Simulation summary

According to B2GP-PLYP-D3(BJ)//ωB97X-D3(BJ), the gas-phase dissociative electron attachment e⁻ + 2-C4F6 → CF3CCCF2 + F⁻ (parent molecule: hexafluoro-2-butyne) (remark: not checked against measurements) has a thermochemical threshold energy at 0 K of 1.53 eV.